Compound; Symmetry; System; Theory; Remark; Surface energy [J/m2]
trigonal Ga₂CO; P3m1, trigonal; (112̄0) surface plane, film thickness 8.3 Å; r2SCAN; doubtful: it includes the strain energy of another functional's geometry; 1.18
monoclinic FeTaO₄; P2₁/c, monoclinic; (0 0 1) surface plane, film thickness 10.2 Å; MACE-MPA-0 (machine-learned potential); not the ground state; 1.06